Calculations on TiLaGe2 in Cmcm with DFT-PBE (remark: doubtful: it includes the strain energy of another functional's geometry) yield an E_form of -0.64 eV atom⁻¹.